Crystal; Case; Functional; Remark; Infrared intensity (per cell, summed over both in-plane directions) [km/mol]
α-cristobalite SiO2(101) surface with 4.9 single silanol groups per nm²; band of the O-H stretch of hydrogen-bonded OH bonded to Si (2 modes per cell) at the reacting site before the step Hf-O-H* + TiCl4 → Hf-O-TiCl3* + HCl (earlier: HfCl4 binds at O-H and loses Cl as HCl, then H2O replaces the grafted group's Cl with OH, releasing HCl (three times)), cell area 1.6 nm²; PBEsol; "not checked against measurements; rough, from few k-points"; 3500